Task: estimate the DFT-HSE06 result for AlInN2 (P3m1, no. 156) (6 GPa).
Answer: calculated Eg (direct) 2.093 eV
Experiment gives Al0.5In0.5N (alloy, wurtzite, P63mc) an optical gap of 2.56 eV (film, sputtered on sapphire, degenerate n-type 10^20-10^21 cm-3, Burstein-Moss shifted).

Task: estimate the HSE06+D3(BJ) result for Mg2SiO4 (Fd-3m) (+1.8% shear strain between [001] and [110]).
Answer: calculated Eg (direct) 6.604 eV
In experiments on unstrained Mg2SiO4 (forsterite, Pnma), the optical gap is 7.5 eV (single crystal, onset of absorption, possibly excitonic, band gap may be higher, optical transmission).

Task: estimate the HSE06@PBE result for WSi3O8 (C2, no. 5) (+2% strain along the [001] axis, no transverse cell relaxation).
Answer: calculated Eg (direct) 2.766 eV

Q: What does HSE06@PBE give for Y2NClI2 (P-4m2)?
A: The calculated Eg (direct) is 1.602 eV.

Task: estimate the DFT-r2SCAN result for Ge3Si7 (Cm, no. 8).
Answer: calculated Eg (direct) 1.076 eV

Task: estimate the HSEsol result for H2YGaO4 (Pm, no. 6) (-3% biaxial strain parallel to (001), zero out-of-plane strain).
Answer: calculated Eg (direct) 5.236 eV

Q: What does WC give for TiLa2PbO6 (R-3, no. 148)?
A: The calculated Eg (direct) is 2.188 eV.

Task: estimate the GW (G₀W₀@PBE) result for PbTe (lead monotelluride) (P63/mmc, no. 194).
Answer: calculated Eg (direct) 1.359 eV
As measured, PbTe (rocksalt, Fm-3m) has a smallest direct gap of 0.32 eV (300 K, direct).

Q: What does GW (G₀W₀@PBEsol) give for ZrPN3 (Amm2, no. 38) (cell parameters taken from TiPN3)?
A: The calculated Eg (direct) is 2.145 eV.

Q: What does DFT-PBE give for Zr2PbBaO6 (Pm, no. 6)?
A: The calculated Eg (direct) is 3.466 eV.

Q: What does HSE06@PBE give for Li2CdSiO4 (C2/m) (-1.2% biaxial strain in the (001) plane)?
A: The calculated Eg (direct) is 4.355 eV.

Q: What does HSE06@PBE give for KAgBr2 (P-3m1) (-0.75% biaxial strain in the (0001) plane)?
A: The calculated Eg (direct) is 3.694 eV.

Q: What does r2SCAN0 give for GaScY2N4 (P4mm, no. 99)?
A: The calculated Eg (direct) is 2.411 eV.

Task: estimate the DFT-PBE result for PtHfSi (F-43m, no. 216) (16 GPa).
Answer: calculated Eg (direct) 2.225 eV

Task: estimate the PW91 result for HfZrO4 (Cm).
Answer: calculated Eg (direct) 4.772 eV

Task: estimate the PBEsol0 result for CaSO4 (anhydrous calcium sulfate) (F-43m, no. 216) (3 GPa).
Answer: calculated Eg (direct) 7.651 eV